Calculated properties

compound, symmetry, case, functional, remark, κ_L at room temperature with 1 × 10²¹ defects/cm³ [W/m·K]
3C-SiC, "F-43m, cubic", "substitutional Al on the C site, charge +3, 2 unpaired electrons, Al relaxed off the site, like an interstitial beside a vacancy, no free-carrier scattering", PBEsol (partly with r2SCAN force constants) + T-matrix and Boltzmann transport, "the same calculation in r2SCAN missed its lab check on dopants that give free carriers; the defect's scattering is probably a little low; leaves out scattering by the defect's spin or reorientation; may not be converged in the phonon mesh; rough, as it's largely extrapolated to long waves; from a small supercell, whose images affect the defect strongly", 53.1